First-principles data

crystal & case & functional & remark & log10 of the net rate per site in s⁻¹, ignoring competing reactions (150 °C) & log10 of the net rate per site in s⁻¹, ignoring competing reactions (250 °C) & log10 of the net rate per site in s⁻¹, ignoring competing reactions (350 °C) & log10 of the net rate per site in s⁻¹, ignoring competing reactions (450 °C) \\
\hline
methylated amorphous SiO2 (a model of SiOCH), with 2.8 Si-CH3 and 1.4 OH per nm² & reaction O-H* + MoOCl4 → O-MoCl4(OH)*, 1.45 nm² cell, gas at 10 Pa & transition-state theory on r2SCAN+rVV10 & this method missed its lab check on sticking probabilities; one patch of a glass that a learned potential made; the product can fall back, so it assumes a further step that takes 1 s; the slab may have a lower form; with estimated vibrations & -13.5 & -13.6 & -13.7 & -13.7 \\